DFT (r2SCAN) gives tetragonal CoFeScSi2 [I-4m2, no. 119] a mean atomic volume of 13.6 Å^3/atom.